{"compound": "a 6-atom Fe cluster on monolayer 1T-HfS2", "system": "lowest form found, unreacted with the surface", "method": "r2SCAN+rVV10", "remark": "this method missed its lab check; rests on an intact structure that is metastable against reacting with the surface", "energy gain per atom on clustering of isolated adatoms (positive if clustering is favorable) [eV]": -0.33, "energy to remove one atom from the cluster as an isolated adatom [eV]": -0.12, "formation energy per atom with respect to bulk metal [eV]": 1.60, "binding energy per atom relative to free atoms (positive = bound) [eV]": 3.28, "E_frag (4 + 2 atoms, fragments adsorbed) [eV]": 0.60, "E_frag (3 + 3 atoms, fragments adsorbed) [eV]": 0.35}
{"compound": "a 6-atom Rh cluster on bare RuO2(110)", "system": "lowest form found, unreacted with the surface", "method": "RPBE", "remark": "the same calculation in r2SCAN+rVV10 missed its lab check; the intact adatom is only metastable; the slab's magnetism may be an artefact", "energy gain per atom on clustering of isolated adatoms (positive if clustering is favorable) [eV]": 1.13, "energy to remove one atom from the cluster as an isolated adatom [eV]": 0.58}
{"compound": "In cluster with 4 atoms on Rh(111)", "system": "lowest-energy isomer identified, without surface reaction", "method": "DFT (PBEsol)", "remark": "the same calculation in r2SCAN+rVV10 missed its lab check", "energy gain per atom on clustering of isolated adatoms (positive if clustering is favorable) [eV]": 0.09, "energy to remove one atom from the cluster as an isolated adatom [eV]": 0.14, "binding energy per atom relative to free atoms (positive = bound) [eV]": 3.79, "E_frag (2 + 2 atoms, fragments adsorbed) [eV]": 0.23}
{"compound": "6-atom Bi cluster on CH3-covered Si(111) with full coverage of one CH3 on each top-layer Si atom", "system": "lowest-energy isomer identified, without surface reaction", "method": "HSE06+D3(BJ)//r2SCAN+rVV10", "remark": "the same calculation in r2SCAN+rVV10 missed its lab check", "energy gain per atom on clustering of isolated adatoms (positive if clustering is favorable) [eV]": 1.97, "binding energy per atom relative to free atoms (positive = bound) [eV]": 2.21, "E_frag (4 + 2 atoms, fragments adsorbed) [eV]": 1.63}
{"compound": "Cu_4 on clean Ge(100)-p(2×2) with buckled dimers", "system": "lowest-energy isomer identified, without surface reaction", "method": "r2SCAN+rVV10", "remark": "this method missed its lab check; an atom lies within the surface; includes the cost of raising sunken adatoms to the surface", "energy gain per atom on clustering of isolated adatoms (positive if clustering is favorable) [eV]": -0.06}
{"compound": "Zn cluster with 5 atoms on Al(111)", "system": "lowest-energy isomer identified, without surface reaction", "method": "DFT (PBEsol)", "remark": "the same calculation in r2SCAN+rVV10 missed its lab check; a larger cell may hold a lower, longer shape", "energy gain per atom on clustering of isolated adatoms (positive if clustering is favorable) [eV]": 0.36, "energy to remove one atom from the cluster as an isolated adatom [eV]": 0.49, "formation energy per atom with respect to bulk metal [eV]": 0.26, "binding energy per atom relative to free atoms (positive = bound) [eV]": 1.32, "E_frag (3 + 2 atoms, fragments adsorbed) [eV]": 0.70}
{"compound": "adsorbed 5-atom Mo cluster on hydroxylated monoclinic-phase HfO2(-111) carrying 2.3 terminal and 2.3 bridging OH per nm²", "system": "lowest-energy isomer identified, without surface reaction", "method": "rev-vdW-DF2", "remark": "the same calculation in r2SCAN+rVV10 missed its lab check; the intact adatom is only metastable; rests on an intact structure that is metastable against reacting with the surface", "energy gain per atom on clustering of isolated adatoms (positive if clustering is favorable) [eV]": 2.40, "energy to remove one atom from the cluster as an isolated adatom [eV]": 2.89}
{"compound": "niobium cluster containing 5 atoms on alpha-cristobalite SiO2(101), single silanol density 4.9 per nm²", "system": "lowest-energy isomer identified, without surface reaction", "method": "rev-vdW-DF2", "remark": "the same calculation in r2SCAN+rVV10 missed its lab check; may include a change of the surface itself; rests on an intact structure that is metastable against reacting with the surface", "energy gain per atom on clustering of isolated adatoms (positive if clustering is favorable) [eV]": 3.57, "energy to remove one atom from the cluster as an isolated adatom [eV]": 5.12, "formation energy per atom with respect to bulk metal [eV]": 2.73, "E_frag (3 + 2 atoms, fragments adsorbed) [eV]": 4.91}